Calculated properties

- the gas-phase ion-pair formation e⁻ + C5F12 → n-C3F7⁻ + C2F5⁺ + e⁻, parent molecule: perfluoropentane: B2GP-PLYP-D3(BJ)//ωB97X-D3(BJ) (remark: not checked against measurements) thermochemical onset at 0 K 10.91 eV
- amorphous indium gallium zinc oxide with an atomic ratio of In:Ga:Zn = 2:2:1, Ga atom (bonded to 5 O; 3.67 Å from the defect) at interstitial H (charge -1; as H on metal; nearest metals Ga at 1.6 Å, In at 2.7 Å, Zn at 2.8 Å, In at 3.1 Å and Ga at 3.5 Å): HSE06 on r2SCAN geometries (remark: such values missed their lab check; a learned potential made the glass; usually not the lowest form at this charge; includes a lasting rearrangement of the glass) nuclear quadrupole coupling constant C_Q of ⁷¹Ga 11.8 MHz
- gaseous SnCl2(NCMe), name: (acetonitrile)dichlorotin: ωB97M-V//ωB97X-D3(BJ) Cl 3p weight in the hole orbital created by vertical ionization 45 %, Sn 5s weight in the hole orbital created by vertical ionization 31 %, Sn 5p weight in the hole orbital created by vertical ionization 19 %, r_rms of the orbital vacated on vertical ionisation 2.1 Å
- surface reaction CHCHCHC_ads → CCHCHC_ads + H_ads on single-crystal Rh(211): r2SCAN+rVV10//rev-vdW-DF2 (remark: not checked against measurements; the slab's lower magnetic state isn't used) ΔE_rxn (species adsorbed separately) -0.21 eV
- Al3Ni (Pnma), Ni excess of 0.2 at.%: PBEsol + transition-state theory with r2SCAN vibrations (remark: the same calculation in r2SCAN missed its lab check on diffusion in compounds; leaves out a mechanism that could be faster; a lower path may exist) E_a of Al net-transport diffusivity (not tracer) at 300 °C, ∥ c 1.67 eV, log10 of the mass-transport (non-tracer) diffusion coefficient of Al along the c axis in cm²/s at 100 °C -24.5, log10 of the mass-transport (non-tracer) diffusion coefficient of Al along the c axis in cm²/s at 300 °C -16.7, log10 of the mass-transport (non-tracer) diffusion coefficient of Al along the c axis in cm²/s at 400 °C -14.5
- hafnium (P63/mmc), W substitutional: PBEsol on r2SCAN geometries (remark: not checked against measurements) dissolution energy of W, referenced to bulk W 1.34 eV
- the reaction Mo(C6H6)* → Mo(cyclo[CCHCHCHCHCH])* + H* on Mo(321): harmonic transition-state theory on optB88-vdW//rev-vdW-DF2 (remark: the same calculation in rev-vdW-DF2 missed its lab check on barriers; the barrier may be far too high, as the path may not begin at the reactant's lowest pose) log10 of the forward rate constant in s⁻¹ at 200 °C 4.7, log10 of the forward rate constant in s⁻¹ at 300 °C 6.3, log10 of the forward rate constant in s⁻¹ at 400 °C 7.4, common logarithm of the rate constant of the back reaction in s⁻¹ per site, at 300 °C and unit coverages 2.0
- Ti impurity replacing Hf at the 180° DW on (010) in the polar o-phase (Pca2_1) of Hf0.5Zr0.5O2, tetragonal distortion in antiphase across a Pbca-like boundary, polar layers not offset, cation planes alternating along the c axis, net charge 0, defect at nonpolar parent coordinates (0, 0, 0), 53 Å² of boundary per defect: LDA on r2SCAN+rVV10 geometries (remark: not checked against measurements) energy of attraction between the defect and the domain wall (negative if they repel) 0.004 eV, unsigned energy difference of the defect between the two domains 0.001 eV